At the revPBE level, rhombohedral Zr2Hf3N5 (R-3m) (remark: doubtful: it includes the strain energy of another functional's geometry) shows a formation energy of -1.57 eV per atom.
At the SCAN level, SnMoO5 (Pmn21) (remark: doubtful: it includes the strain energy of another functional's geometry) shows a formation energy of -1.86 eV per atom.
According to SevenNet-l3i5 (machine-learned potential), trigonal Ga2ScLuO6 (P-3m1) has a formation energy of -2.73 eV per atom.
According to PBE, trigonal Ta2NbO6 (P-3m1) has a formation energy of -2.30 eV per atom.
At the r2SCAN level, monoclinic SnCdO3 (Cm) (remark: doubtful: it includes the strain energy of another functional's geometry) shows a formation energy of -1.38 eV per atom.
At the PBE+U level, MnVFeO4 (C2/c) shows a formation energy of -2.08 eV per atom.
At the MACE-MPA-0 (machine-learned potential) level, monoclinic VW2GeSi5 (Cm) shows a formation energy of -0.31 eV per atom.
According to PBE, orthorhombic SiGe7 (Pmm2) has a formation energy of 0.02 eV per atom.
According to LDA, VMoN2 (R-3m) (remark: doubtful: it includes the strain energy of another functional's geometry) has a formation energy of -1.16 eV per atom.
According to PBEsol, orthorhombic NiCoRuSi6 (Imm2) (remark: doubtful: it includes the strain energy of another functional's geometry) has a formation energy of -0.45 eV per atom.
According to MACE-MPA-0+D3(BJ) (machine-learned potential), orthorhombic AlGaMgO4 (Imma) has a formation energy of -2.78 eV per atom.
At the PBE level, hexagonal VNbTaN3 (P-6m2) (P-6m2-type order, 14% pairs of dissimilar atoms) (remark: doubtful: it includes the strain energy of another functional's geometry) shows a formation energy of -1.09 eV per atom.
At the PBE+D3 level, tetragonal AgCa2Ge (P4/mmm) shows a formation energy of -0.54 eV per atom.
According to LDA, trigonal AlInAsSb (P3m1) has a formation energy of -0.21 eV per atom.
According to PBE+U, TlMnTaO4 (P4322) has a formation energy of -2.29 eV per atom.
At the PBE level, orthorhombic Hf2S3Te (Ima2) shows a formation energy of -1.37 eV per atom.